Simulation summary

LAK on r²SCAN geometries gives an O atom (neighbours Zn at 1.89 Å (which has 3 O), Zn at 1.91 Å (4 O), Zn at 2.06 Å (4 O), Zn at 2.21 Å (5 O); 5.06 Å from the defect) at an O vacancy (charge +1; the missing O was bonded to 3 In and 1 Zn; nearest metals In at 2.3 Å, In at 2.4 Å, Zn at 2.5 Å, In at 2.8 Å and Ga at 3.0 Å) in non-crystalline In–Ga–Zn oxide with [In]:[Ga]:[Zn] = 2:1:3 (remark: not checked against measurements; a learned potential made the glass; this form is never the stable one in HSE06) an isotropic ¹⁷O hyperfine coupling of -25.6 MHz, a principal ¹⁷O hyperfine value (smallest in size) of -14.2 MHz, a principal ¹⁷O hyperfine value (middle in size) of -14.5 MHz and a principal ¹⁷O hyperfine value (largest in size) of -48.1 MHz.

DFT (r2SCAN) predicts that an O atom (neighbours Zn at 1.98 Å (which has 4 O), Zn at 2.00 Å (4 O), Zn at 2.01 Å (3 O), Zn at 2.09 Å (4 O); 2.47 Å from the defect) at an O vacancy (charge +1; the missing O was bonded to 3 Zn; nearest metals Zn at 1.9 Å, Zn at 1.9 Å, Zn at 2.5 Å, Zn at 3.0 Å and Zn at 3.0 Å) in non-crystalline In–Ga–Zn oxide with [In]:[Ga]:[Zn] = 1:1:4 (remark: not checked against measurements; a learned potential made the glass; it may ionize in a larger cell; this form is never the stable one in HSE06) has an isotropic ¹⁷O hyperfine coupling of -78.0 MHz, a principal ¹⁷O hyperfine value (smallest in size) of -72.9 MHz, a principal ¹⁷O hyperfine value (middle in size) of -73.2 MHz and a principal ¹⁷O hyperfine value (largest in size) of -87.8 MHz.

HSE06 on r²SCAN geometries predicts that an O atom (neighbours Ga at 1.85 Å (which has 4 O), Zn at 2.00 Å (4 O), In at 2.11 Å (6 O); 2.42 Å from the defect) at interstitial H (charge 0; as H on metal; nearest metals Zn at 1.7 Å, In at 2.2 Å, Zn at 2.6 Å, Ga at 3.0 Å and Ga at 3.2 Å) in non-crystalline In–Ga–Zn oxide with [In]:[Ga]:[Zn] = 5:1:3 (remark: a learned potential made the glass; the structure isn't a minimum in HSE06; this form is never the stable one in HSE06) has an isotropic ¹⁷O hyperfine coupling of -32.0 MHz, a principal ¹⁷O hyperfine value (smallest in size) of -11.5 MHz, a principal ¹⁷O hyperfine value (middle in size) of -12.1 MHz and a principal ¹⁷O hyperfine value (largest in size) of -72.6 MHz.

LAK on r²SCAN geometries gives an O atom (neighbours Ga at 1.87 Å (which has 3 O), Ga at 1.87 Å (4 O), Ga at 1.93 Å (4 O); 3.18 Å from the defect) at an O vacancy (charge +1; the missing O was bonded to 2 Ga and 1 Zn; nearest metals Zn at 1.9 Å, Ga at 1.9 Å, Ga at 2.5 Å, Ga at 3.1 Å and Ga at 3.2 Å) in a-GaZnO (Ga:Zn = 2:1) (remark: not checked against measurements; a learned potential made the glass; this form is never the stable one in HSE06) an isotropic ¹⁷O hyperfine coupling of -70.7 MHz, a principal ¹⁷O hyperfine value (smallest in size) of -60.8 MHz, a principal ¹⁷O hyperfine value (middle in size) of -60.9 MHz and a principal ¹⁷O hyperfine value (largest in size) of -90.4 MHz.

LAK on r²SCAN geometries predicts that an O atom (neighbours Ga at 1.93 Å (which has 4 O), Ga at 1.98 Å (5 O), In at 2.26 Å (5 O), In at 2.39 Å (4 O); 4.22 Å from the defect) at an O vacancy holding one H (charge 0; as H on metal; the missing O was bonded to 2 In and 1 Ga; nearest metals Ga at 1.8 Å, In at 2.3 Å, In at 2.6 Å, In at 3.7 Å and In at 3.7 Å) in a-InGaO (In:Ga = 1:1) (remark: not checked against measurements; a learned potential made the glass; it may ionize in a larger cell; this form is never the stable one in HSE06) has an isotropic ¹⁷O hyperfine coupling of -101 MHz, a principal ¹⁷O hyperfine value (smallest in size) of -92.0 MHz, a principal ¹⁷O hyperfine value (middle in size) of -92.0 MHz and a principal ¹⁷O hyperfine value (largest in size) of -120 MHz.

HSE06 on r²SCAN geometries gives an O atom (neighbours Ga at 1.85 Å (which has 4 O), Ga at 1.87 Å (3 O), Ga at 2.00 Å (5 O); 2.74 Å from the defect) at an O vacancy (charge +1; the missing O was bonded to 3 Ga; nearest metals Ga at 1.6 Å, Ga at 1.9 Å, Ga at 2.7 Å, Zn at 3.2 Å and Zn at 3.2 Å) in a-GaZnO (Ga:Zn = 1:1) (remark: not checked against measurements; a learned potential made the glass; this form is never the stable one in HSE06) an isotropic ¹⁷O hyperfine coupling of -57.2 MHz, a principal ¹⁷O hyperfine value (smallest in size) of -40.2 MHz, a principal ¹⁷O hyperfine value (middle in size) of -40.7 MHz and a principal ¹⁷O hyperfine value (largest in size) of -90.8 MHz.

HSE06 on r²SCAN geometries predicts that an O atom (neighbours Ga at 1.87 Å (which has 3 O), Ga at 1.96 Å (5 O), Zn at 2.19 Å (4 O), In at 2.32 Å (6 O); 4.8 Å from the defect) at an O vacancy holding one H (charge 0; as H on metal; the missing O was bonded to 1 Ga and 3 Zn; nearest metals Ga at 1.8 Å, Zn at 1.9 Å, Zn at 2.2 Å, Zn at 2.7 Å and Zn at 3.3 Å) in non-crystalline In–Ga–Zn oxide with [In]:[Ga]:[Zn] = 1:3:6 (remark: not checked against measurements; a learned potential made the glass; this form is never the stable one in HSE06) has an isotropic ¹⁷O hyperfine coupling of -42.5 MHz, a principal ¹⁷O hyperfine value (smallest in size) of -32.0 MHz, a principal ¹⁷O hyperfine value (middle in size) of -32.3 MHz and a principal ¹⁷O hyperfine value (largest in size) of -63.1 MHz.

HSE06 on r²SCAN geometries predicts that an O atom (neighbours Ga at 1.80 Å (which has 4 O), Ga at 1.92 Å (4 O), In at 2.24 Å (4 O); 1.96 Å from the defect) at an O vacancy (charge +1; the missing O was bonded to 1 In and 2 Ga; nearest metals In at 1.7 Å, Ga at 1.8 Å, Ga at 2.3 Å, Ga at 3.2 Å and Ga at 3.6 Å) in underdense amorphous InGaZnO4 of density 4.75 g/cm³ (remark: not checked against measurements; a learned potential made the glass; this form is never the stable one in HSE06) has an isotropic ¹⁷O hyperfine coupling of -53.9 MHz, a principal ¹⁷O hyperfine value (smallest in size) of -45.4 MHz, a principal ¹⁷O hyperfine value (middle in size) of -45.6 MHz and a principal ¹⁷O hyperfine value (largest in size) of -70.8 MHz.

DFT (r2SCAN) gives an O atom (neighbours Ga at 1.81 Å (which has 4 O), Ga at 1.82 Å (3 O), Zn at 1.99 Å (5 O); 2.82 Å from the defect) at an O vacancy (charge +1; the missing O was bonded to 2 Ga and 1 Zn; nearest metals Ga at 1.8 Å, Ga at 1.9 Å, Zn at 2.7 Å, Ga at 3.5 Å and Zn at 3.6 Å) in amorphous In-Ga-Zn oxide (In:Ga:Zn = 1:3:2) (remark: not checked against measurements; a learned potential made the glass; this form is never the stable one in HSE06) an isotropic ¹⁷O hyperfine coupling of -30.8 MHz, a principal ¹⁷O hyperfine value (smallest in size) of -17.9 MHz, a principal ¹⁷O hyperfine value (middle in size) of -18.0 MHz and a principal ¹⁷O hyperfine value (largest in size) of -56.4 MHz.

DFT (r2SCAN) gives an O atom (neighbours In at 2.18 Å (which has 5 O), In at 2.21 Å (6 O), In at 2.23 Å (6 O), Zn at 2.30 Å (5 O); 4.8 Å from the defect) at an O vacancy holding one H (charge 0; as H on metal; the missing O was bonded to 3 In and 1 Zn; nearest metals Zn at 1.6 Å, In at 2.1 Å, In at 2.2 Å, In at 3.6 Å and In at 3.6 Å) in amorphous In-Ga-Zn oxide (In:Ga:Zn = 4:1:1) (remark: not checked against measurements; a learned potential made the glass; this form is never the stable one in HSE06) an isotropic ¹⁷O hyperfine coupling of -52.4 MHz, a principal ¹⁷O hyperfine value (smallest in size) of -37.6 MHz, a principal ¹⁷O hyperfine value (middle in size) of -38.3 MHz and a principal ¹⁷O hyperfine value (largest in size) of -81.3 MHz.

DFT (r2SCAN) predicts that an O atom (neighbours Ga at 1.83 Å (which has 4 O), Ga at 1.90 Å (4 O), In at 2.16 Å (5 O); 2.46 Å from the defect) at an O vacancy (charge +1; the missing O was bonded to 1 In and 2 Ga; nearest metals Ga at 2.1 Å, In at 2.1 Å, Ga at 2.6 Å, Ga at 2.9 Å and Ga at 3.4 Å) in a-InGaO (In:Ga = 1:5) (remark: not checked against measurements; a learned potential made the glass; it may ionize in a larger cell; this form is never the stable one in HSE06) has an isotropic ¹⁷O hyperfine coupling of -147 MHz, a principal ¹⁷O hyperfine value (smallest in size) of -138 MHz, a principal ¹⁷O hyperfine value (middle in size) of -140 MHz and a principal ¹⁷O hyperfine value (largest in size) of -163 MHz.

LAK on r²SCAN geometries predicts that an O atom (neighbours Ga at 2.00 Å (which has 5 O), Zn at 2.15 Å (5 O), In at 2.16 Å (4 O), In at 2.44 Å (6 O); 3.36 Å from the defect) at an O vacancy (charge +1; the missing O was bonded to 3 In and 1 Zn; nearest metals In at 2.0 Å, Zn at 2.1 Å, In at 2.2 Å, In at 2.6 Å and Zn at 3.6 Å) in non-crystalline In–Ga–Zn oxide with [In]:[Ga]:[Zn] = 2:1:2 (remark: not checked against measurements; a learned potential made the glass; this form is never the stable one in HSE06) has an isotropic ¹⁷O hyperfine coupling of -32.2 MHz, a principal ¹⁷O hyperfine value (smallest in size) of -24.0 MHz, a principal ¹⁷O hyperfine value (middle in size) of -24.2 MHz and a principal ¹⁷O hyperfine value (largest in size) of -48.5 MHz.

DFT (r2SCAN) predicts that an O atom (neighbours Ga at 1.90 Å (which has 4 O), Zn at 1.96 Å (4 O), Zn at 2.00 Å (4 O); 2.09 Å from the defect) at an O vacancy (charge +1; the missing O was bonded to 1 In and 2 Ga; nearest metals Ga at 1.7 Å, In at 1.8 Å, Ga at 2.8 Å, Zn at 3.3 Å and Ga at 3.4 Å) in non-crystalline In–Ga–Zn oxide with [In]:[Ga]:[Zn] = 1:2:1 (remark: not checked against measurements; a learned potential made the glass; this form is never the stable one in HSE06) has an isotropic ¹⁷O hyperfine coupling of -61.9 MHz, a principal ¹⁷O hyperfine value (smallest in size) of -53.1 MHz, a principal ¹⁷O hyperfine value (middle in size) of -53.3 MHz and a principal ¹⁷O hyperfine value (largest in size) of -79.4 MHz.

DFT (r2SCAN) gives an O atom (neighbours Ga at 1.86 Å (which has 4 O), Ga at 1.88 Å (4 O), Zn at 1.97 Å (4 O); H at 2.27 Å; 2.27 Å from the defect) at interstitial H (charge 0; as H on metal; nearest metals Zn at 1.8 Å, Zn at 2.3 Å, Ga at 2.5 Å, Ga at 2.9 Å and Ga at 3.1 Å) in amorphous Ga-Zn oxide (Ga:Zn = 5:1) (remark: a learned potential made the glass; this form is never the stable one in HSE06) an isotropic ¹⁷O hyperfine coupling of -47.3 MHz, a principal ¹⁷O hyperfine value (smallest in size) of -28.1 MHz, a principal ¹⁷O hyperfine value (middle in size) of -28.3 MHz and a principal ¹⁷O hyperfine value (largest in size) of -85.6 MHz.

HSE06 on r²SCAN geometries predicts that an O atom (neighbours Ga at 1.83 Å (which has 4 O), Zn at 1.87 Å (3 O), Zn at 1.97 Å (4 O); 2.94 Å from the defect) at an O vacancy (charge +1; the missing O was bonded to 1 Ga and 2 Zn; nearest metals Zn at 1.6 Å, Ga at 1.8 Å, Zn at 2.4 Å, Ga at 3.2 Å and Zn at 3.4 Å) in amorphous Ga-Zn oxide (Ga:Zn = 1:2) (remark: not checked against measurements; a learned potential made the glass; this form is never the stable one in HSE06) has an isotropic ¹⁷O hyperfine coupling of -24.0 MHz, a principal ¹⁷O hyperfine value (smallest in size) of -9.5 MHz, a principal ¹⁷O hyperfine value (middle in size) of -9.9 MHz and a principal ¹⁷O hyperfine value (largest in size) of -52.7 MHz.

HSE06 on r²SCAN geometries gives an O atom (neighbours Ga at 1.84 Å (which has 3 O), In at 2.05 Å (6 O), In at 2.28 Å (6 O); 3.01 Å from the defect) at an O vacancy (charge +1; the missing O was bonded to 2 In, 1 Ga and 1 Zn; nearest metals Ga at 2.0 Å, Zn at 2.5 Å, In at 2.7 Å, In at 3.1 Å and In at 3.6 Å) in non-crystalline In–Ga–Zn oxide with [In]:[Ga]:[Zn] = 3:2:1 (remark: not checked against measurements; a learned potential made the glass; it may ionize in a larger cell; this form is never the stable one in HSE06) an isotropic ¹⁷O hyperfine coupling of -62.1 MHz, a principal ¹⁷O hyperfine value (smallest in size) of -54.3 MHz, a principal ¹⁷O hyperfine value (middle in size) of -54.6 MHz and a principal ¹⁷O hyperfine value (largest in size) of -77.3 MHz.